Calculated properties

At the ωB97X-D3(BJ) level, gaseous CuH (name: copper monohydride) shows a zero-point energy of 0.116 eV and a harmonic wavenumber of 1871 cm-1.
At the ωB97X-D3(BJ) level, gaseous TaHCl2⁺ (doublet, cation of: dichlorohydridotantalum) shows a zero-point energy of 0.245 eV.
According to ωB97X-D3(BJ), gaseous Si(CF3)F2⁺ (singlet, cation of: difluoro(trifluoromethyl)silicon) has a zero-point energy of 0.567 eV, a lowest harmonic wavenumber of 32 cm-1 and a highest harmonic wavenumber of 1279 cm-1.
According to ωB97X-D3(BJ), gaseous TiCl(OMe)⁺ (doublet, cation of: chloro(methoxo)titanium) has a zero-point energy of 1.181 eV, a lowest harmonic wavenumber of 50 cm-1 and a highest harmonic wavenumber of 3195 cm-1.